Task: estimate the DFT (r2SCAN) result for the HfAu3 (0 0 1) surface (No. 59) (top layer 2 Au, then HfAu).
Answer: work function 4.61 eV

Task: estimate the r2SCAN+rVV10 result for the α-PtBi2 (0 0 1) surface (top layer Bi, then Pt).
Answer: work function 4.50 eV

Task: estimate the DFT (r2SCAN) result for the MnAu2 (1 1 0) surface (No. 139) (top layer MnAu2, then MnAu2).
Answer: work function 4.62 eV

Q: What does DFT (r2SCAN) give for the cubic ScB12 (1 0 0) surface (top layer 4 B, then 4 B)?
A: The work function is 5.07 eV.

Q: What does DFT (r2SCAN) give for the Ca6Ag16N (1 1 0) surface (No. 229) (top layer half a plane of Ag, then 4 Ag)?
A: The work function is 3.89 eV.

Task: estimate the DFT (r2SCAN) result for the (101) surface of Sr2RhO4 (I4/mmm) (ending in half a plane of O over Sr).
Answer: work function 3.37 eV

Q: What does DFT (r2SCAN) give for the (101) surface of D022 NbPd3 (I4/mmm) (ending in half a plane of Pd over Pd and Nb)?
A: The work function is 4.56 eV.

Task: estimate the DFT (r2SCAN) result for the (10-10) surface of YPtP (P-6m2) (ending in Pt over Y).
Answer: work function 4.40 eV